## Al₂KO₆Sb in Cmcm
r2SCAN results
E_form: -2.49 eV per atom

## Cr5B in Cmcm
r2SCAN results
E_form: -0.11 eV per atom

## Cu4AlP2 in Cm
r²SCAN+rVV10 results
E_form: -0.08 eV per atom

## calcium zirconium selenide (CaZrSe₃) in P2₁/m
r2SCAN results
E_form: -1.81 eV per atom